Task: estimate the r²SCAN result for Ir2 Na1 O8 Rb3 (space group C2/m).
Answer: unsigned quadrupole coupling constant (QCC) of Ir 233 MHz and maximum iridium nuclear quadrupole resonance (NQR) frequency 125 MHz

Q: What does r²SCAN give for ZrTi2Cu (space group Immm)?
A: The magnetic moment on the titanium atom is 0.64 μ_B and the magnetic moment on the copper atom is 0.03 μ_B.

Q: What does r2SCAN with HSE06 band edges give for magnesium on the gallium site (Mg_Ga) in Al7 Ga1 O12 (space group R3̄) (in the growth that favours it most) (remark: further charges may be stable)?
A: The defect formation enthalpy with the Fermi energy at midgap is -0.09 eV.

Q: What does r2SCAN + SOC give for H2 Mn1 O6 Si1 Zn2 (space group P2₁/c)?
A: The orbital magnetic moment of manganese with spins along the b axis is 0.002 μ_B and the orbital moment of Mn with magnetisation in the [1 0 0.55] direction is 0.002 μ_B.

Q: What does r2SCAN with HSE06 band edges give for niobium on the titanium site (Nb_Ti) in Lu2 O11 Ti4 (space group C2/c) (site 8f at 0.03 0.48 0.4, in the growth that favours it most)?
A: The defect formation enthalpy with the Fermi energy at midgap is -1.02 eV.

Task: estimate the r²SCAN result for the 197Au nuclear gamma resonance (NGR) spectrum of Au1 Ga1 Pd4 (space group Cmmm).
Answer: ΔE_Q(Au) -0.90 mm/s, main component V_zz of the EFG tensor at Au -8.47 ×10²¹ V/m² and (V_xx − V_yy)/V_zz at the Au site 0.07

Task: estimate the r2SCAN + SOC result for Co7 Hf3 Mn2 (space group R3̄m).
Answer: manganese orbital moment m_orb for S ∥ a 0.014 μ_B

Task: estimate the r²SCAN result for VAlB4 (space group P6/mmm) (remark: The state that began with all its spins parallel has lost its moments, and lies 20 meV per spin above this order in r2SCAN, which is far less than parallel spins do in the model. So its spins don't follow the model, and none of these values can be relied on).
Answer: Néel temperature T_N 254 K, magnetic ordering temperature in the mean-field approximation 353 K and fastest spin-wave speed 180 km s⁻¹

Q: What does r2SCAN+rVV10 and r2SCAN give for C₆H₆CaCl₂N₂O (space group Pc)?
A: The polaron effective mass m*_p (electron) is 11 m₀.

Q: What does r2SCAN+rVV10 give for 1L MoTe₂ in contact with MoSi₂(110)?
A: The vacuum level shift on adding the 2D layer is -0.055 eV.

Q: What does r2SCAN+rVV10 give for Ag1 Au1 Bi1 Se3 (space group P2₁/m)?
A: The main component V_zz of the EFG tensor at Au is -28.3 ×10²¹ V/m², the (V_xx − V_yy)/V_zz at the Au site is 0.75, the unsigned quadrupole coupling constant (QCC) of Au is 375 MHz and the maximum gold nuclear quadrupole resonance (NQR) frequency is 204 MHz.

Q: What does r²SCAN give for the 193Ir nuclear gamma resonance (NGR) spectrum of Co2 Cu1 Ir1 Sc4 (space group R3̄m)?
A: The ΔE_Q(Ir) is 0.41 mm/s, the main component V_zz of the EFG tensor at Ir is 2.36 ×10²¹ V/m² and the (V_xx − V_yy)/V_zz at the Ir site is 0.89.

Task: estimate the r2SCAN + SOC result for Co2 Sb2 Sc1 Ti1 (space group Pmn2₁).
Answer: magnetic anisotropy constant K 0.026 MJ/m³, MAE 0.0085 meV per magnetic atom and spin magnetization 0.05 T

Q: What does r²SCAN give for Al1 La2 Mg1 O6 (space group R3̄)?
A: The D_sw is 846 meV Å² and the exchange stiffness constant is 2.9 pJ/m.

Q: What does r2SCAN+rVV10 with HSE06 band edges give for a KTaO₃(110) [Pm3̄m]/Bi₂Te₃(0001) [R3̄m] stack?
A: The valence band discontinuity ΔE_v (positive if higher in the film) is -1.41 eV and the conduction band discontinuity ΔE_c (positive if higher in the film) is 1.94 eV.

Task: estimate the r²SCAN result for In1 Mn1 Zr2 (space group Pmma).
Answer: largest sphere-integrated spin magnetic moment 3.65 μ_B

Q: What does r²SCAN give for Al1 Co3 Sc2 (space group R3̄m)?
A: The velocity of the slowest spin waves is 5.1 km s⁻¹.

Q: What does r2SCAN with HSE06 band edges give for F on O's site in BaV8O21 (space group P-1) (site 2i at 0.32 0.69 0.74, in the growth that favours it most) (remark: further charges may be stable)?
A: The defect formation enthalpy with the Fermi energy at midgap is -1.23 eV.

Task: estimate the r²SCAN result for RaFeAsO (space group P4/nmm).
Answer: magnetic moment on the oxygen atom 0.31 μ_B

Q: What does r2SCAN+rVV10 with HSE06 band edges give for Gd on Sr's site in Sr2AlGeP (space group P21/m) (site 2e at 0.23 0.25 0.96, in the growth that favours it most) (remark: further charges may be stable)?
A: The formation energy in the +1 charge state with the Fermi level at the valence band maximum is 0.22 eV and the formation energy in the 0 charge state with the Fermi level at the valence band maximum is 0.89 eV.

Task: estimate the r²SCAN result for Al2 Au1 Mn1 (space group P4/mmm).
Answer: unsigned quadrupole coupling constant (QCC) of Au 173 MHz and maximum gold nuclear quadrupole resonance (NQR) frequency 86.5 MHz

Q: What does r2SCAN + SOC give for Ni2PtCu (space group I-4m2)?
A: The Pt orbital magnetic moment (spin quantization axis along c) is 0.086 μ_B, the Cu orbital magnetic moment (spin quantization axis along c) is -0.001 μ_B, the Pt orbital magnetic moment (spin quantization axis along [110]) is 0.103 μ_B and the Cu orbital magnetic moment (spin quantization axis along [110]) is -0.005 μ_B.

Task: estimate the r2SCAN+rVV10 result for Sn(100) on YAlO3(010) (orthorhombic perovskite structure) (remark: this method failed a lab check: a work of adhesion's change between two substrates).
Answer: separation work 0.33 J/m², W_ad (capped at 2γ_metal) 0.33 J/m² and contact angle 117 deg

Task: estimate the r2SCAN+rVV10 result for Au1 Bi4 Pd3 Sr2 (space group P4̄m2).
Answer: unsigned quadrupole coupling constant (QCC) of Au 17.3 MHz and maximum gold nuclear quadrupole resonance (NQR) frequency 8.64 MHz